DFT results

Task: estimate the r2SCAN result for V5O6 [P-1].
Answer: maximum atomic magnetic moment μ_max 1.96 Bohr magnetons, μ_0M_s 0.00 T and E(lowest non-FM order) − E(FM) -274 meV per magnetic atom

Q: What does r2SCAN give for the (110) surface of β-Li3PO4 [Pmn21]?
A: The ionization potential is 6.15 eV.

Q: What does r²SCAN+U give for CoFe3Rh2O9 [P6_3/mcm] (remark: the magnetic order is undecided)?
A: The maximum atomic magnetic moment μ_max is 3.78 Bohr magnetons, the μ_0M_s is 0.22 T and the magnitude of the spin polarization at the Fermi level is 76 %.

Q: What does r²SCAN+rVV10 give for AuNbSbTe4 [Amm2]?
A: The mean atomic volume is 28.8 Å3/atom.

Q: What does r²SCAN+rVV10 give for Al2IrO6 [P-31m]?
A: The crystallographic density D_x is 5.92 g cm⁻³, the decomposition energy (negative if stable) is 276 meV per atom and the cohesive energy of the solid is 5.52 eV per atom.

Task: estimate the r2SCAN result for Y2In3N5 [P2/m].
Answer: ΔH_f -0.69 eV per atom

Q: What does r²SCAN+U give for Cr3S4 [I4_1/amd]?
A: The crystallographic density D_x is 3.74 g cm⁻³, the decomposition energy (negative if stable) is 6 meV per atom and the density of states at the Fermi level is 0.03 per eV per atom.
Measurements on Cr3S4 (brezinaite, C2/m) find a density of 4.12 g/cm³.

Q: What does r²SCAN+DMFT at 600 K with a fixed double counting give for LuNi4Sn2 [I4/mcm]?
A: The percentage of magnetic-ion-derived states at the poorer edge of the DMFT gap E_g, reported as 0 if E_g is zero or set by a wide band is 0.00 %.

Q: What does r2SCAN give for the (102) face of Mn2Co4SiAs [I4_1/amd]?
A: The workfunction is 4.55 eV.

Q: What does r2SCAN give for CsMgMnSb2 [P42/mmc]?
A: The maximum atomic magnetic moment μ_max is 4.22 Bohr magnetons, the μ_0M_s is 0.28 T, the magnitude of the spin polarization at the Fermi level is 100 % and the E(lowest non-FM order) − E(FM) is 35 meV per magnetic atom.

Q: What does r2SCAN give for Cr6TcOs [Pm-3]?
A: The maximum atomic magnetic moment μ_max is 1.20 Bohr magnetons, the μ_0M_s is 0.00 T, the magnitude of the spin polarization at the Fermi level is 0.00 % and the E(lowest non-FM order) − E(FM) is -27 meV per magnetic atom.

Q: What does HSE06 give for MgBe3TiB3P3O18 [P-6c2]?
A: The ΔH_f is -2.61 eV per atom.